Computed values

α-Ga₂O₃ (R-3c, rhombohedral), Y incorporated on the Ga sublattice, defect charge q = 0, n_def = 1 × 10^20 cm^-3, T = 300 K, RTA solution by r2SCAN + T-matrix and Boltzmann transport (remark: this method missed its lab check) -> vibrational frequency below which modes carry 50% of the phonon heat flux 2.5 THz, phonon mean free path at 50% cumulative thermal conductivity 61 nm
beta-Si3N4 (P63/m), As on Si's site, charge +1, no free-carrier scattering, 1e20 defects/cm³, 300 K, relaxation-time approximation by PBEsol (partly with r2SCAN force constants) + T-matrix and Boltzmann transport (remark: the same calculation in r2SCAN missed its lab check on dopants that give free carriers; the defect's scattering is probably a little low; this method makes the pure crystal's conductivity far too high) -> vibrational frequency below which modes carry 50% of the phonon heat flux 3.6 THz, phonon mean free path at 50% cumulative thermal conductivity 250 nm